crystal	symmetry	system	theory	DOS near EF (about ±0.2 eV) [states/eV per atom]	average electron speed at the Fermi level [10⁵ m/s]	maximum local spin moment [μB]
ZrRuCoMg	F-43m	on the lattice of ZrRuCoAl	GGA-PBEsol	0.739	3.791	0.000